Calculated properties

reduced-density amorphous InGaZnO₄ (ρ = 5.24 g cm⁻³), O atom (bonded to 1 In and 2 Ga; 3.11 Å from the defect) (the lower in coupling of 2 such) at an O vacancy (charge 0; the missing O was bonded to 2 In and 1 Ga; nearest metals In at 2.4 Å, In at 2.5 Å, Ga at 3.1 Å, Ga at 3.4 Å and In at 3.5 Å) by HSE06 on r²SCAN geometries (remark: such values missed their lab check; a learned potential made the glass) => ¹⁷O quadrupole coupling constant (C_Q) 5.09 MHz